MgO, N-for-O substitution complexed with a N-for-O substitution (N_O–N_O), charge +1, spin 1/2, about D2h symmetry, nucleus: O with 6 Mg at 2.05 to 2.19 Å, 2.78 Å from the atom with the most spin, mean of 4 alike by DD-PBE0 on HSE06 geometries (remark: this charge is never the stable one; the sign means little, as η is near 1) => e²qQ/h for ¹⁷O 1.19 MHz
monoclinic HfO2 [P21/c], La on Hf's site next to La on Hf's site, charge -1, spin 1/2, about C1 symmetry, nucleus: O with 2 Hf at 2.08 to 2.12 Å and 2 La at 2.38 to 2.39 Å, 2.52 Å from the atom with the most spin by DD-PBE0 on HSE06 geometries (remark: this charge is never the stable one; the sign means little, as η is near 1) => e²qQ/h for ¹⁷O 1.21 MHz
monoclinic ZrO₂, Ge-for-Zr substitution complexed with an O vacancy (Ge_Zr–V_O), charge -1, spin 1/2, on the O site with 3 Zr at a mean 2.09 Å, about C1 symmetry, nucleus: O with 3 Zr at 2.08 to 2.16 Å, 2.97 Å from the atom with the most spin by r2SCAN on HSE06 geometries => e²qQ/h for ¹⁷O 1.86 MHz, spin density integrated over the atom's Voronoi cell 0.017 electrons
α-quartz SiO2 [P3221], B on Si's site next to interstitial Na, charge +1, spin 1/2, about C1 symmetry, nucleus: O with 2 Si at 1.60 to 1.62 Å, 2.5 Å from the atom with the most spin by r2SCAN on HSE06 geometries (remark: not fully relaxed) => e²qQ/h for ¹⁷O -4.47 MHz, spin density integrated over the atom's Voronoi cell 0.081 electrons
HfZrO4 [Pc], Ga on Hf's site next to W on Hf's site, polar orthorhombic phase, Hf and Zr in alternate (001) planes, charge -2, spin 3/2, about C1 symmetry, nucleus: O with 1 Zr at 2.11 Å, 1 Hf at 2.12 Å and 1 W at 2.12 Å, 2.12 Å from the atom with the most spin by r2SCAN on HSE06 geometries (remark: the sign means little, as η is near 1) => e²qQ/h for ¹⁷O 1.98 MHz
corundum (Al₂O₃), Ga-for-Al substitution complexed with an O vacancy (Ga_Al–V_O), charge +1, spin 1/2, about C1 symmetry, nucleus: O with 3 Al at 1.85 to 1.98 Å and 1 Ga at 2.03 Å, 2.03 Å from the atom with the most spin by r2SCAN on HSE06 geometries (remark: this charge is never the stable one) => e²qQ/h for ¹⁷O 1.88 MHz, spin density integrated over the atom's Voronoi cell 0.050 electrons
anatase (TiO₂), Ni-for-Ti substitution (Ni_Ti), charge -2, spin 1, about D2d symmetry, nucleus: O with 2 Ti at 1.83 to 1.91 Å and 1 Ni at 2.01 Å, 2.01 Å from the atom with the most spin, mean of 4 alike by r2SCAN on HSE06 geometries => e²qQ/h for ¹⁷O -1.29 MHz, spin density integrated over the atom's Voronoi cell 0.034 electrons
cubic Y₂O₃ [Ia3̄, cubic], F-for-O substitution complexed with the H interstitial (F_O–Hᵢ), charge -1, spin 1/2, about C1 symmetry, nucleus: O with 4 Y at 2.22 to 2.30 Å, 4.05 Å from the atom with the most spin by DD-PBE0 on HSE06 geometries (remark: the sign means little, as η is near 1) => e²qQ/h for ¹⁷O 0.87 MHz
HfSiO₄ [I4₁/amd, tetragonal], La-for-Hf substitution (La_Hf), charge +1, spin 1, about C1 symmetry, nucleus: O with 1 Si at 1.65 Å and 1 Hf at 2.09 Å, with the most spin, mean of 2 alike by r2SCAN on HSE06 geometries (remark: the defect's images may have set the spin's place) => e²qQ/h for ¹⁷O -7.77 MHz, spin density integrated over the atom's Voronoi cell 0.495 electrons
beta-Ga₂O₃, Be-for-Ga substitution (Be_Ga), charge +1, spin 1, on the Ga site with 4 O at a mean 1.84 Å, about C1 symmetry, nucleus: O with 3 Ga at 1.87 to 1.99 Å, 4.65 Å from the atom with the most spin by r2SCAN on HSE06 geometries (remark: a lower, rearranged state exists) => e²qQ/h for ¹⁷O 1.18 MHz, spin density integrated over the atom's Voronoi cell 0.236 electrons
ZrSiO4 [I41/amd], P on Si's site next to interstitial H, charge -1, spin 1/2, about C1 symmetry, nucleus: O with 1 Si at 1.61 Å and 2 Zr at 2.20 to 2.22 Å, 2.22 Å from the atom with the most spin by DD-PBE0 on HSE06 geometries (remark: this charge is never the stable one; the sign means little, as η is near 1) => e²qQ/h for ¹⁷O 2.69 MHz
rutile GeO₂, Sc-for-Ge substitution (Sc_Ge), charge 0, spin 1/2, about Cs symmetry, nucleus: O with 2 Ge at 1.82 to 1.84 Å and 1 Sc at 2.02 Å, 2.86 Å from the atom with the most spin, mean of 2 alike by DD-PBE0 on HSE06 geometries (remark: the sign means little, as η is near 1) => e²qQ/h for ¹⁷O 5.76 MHz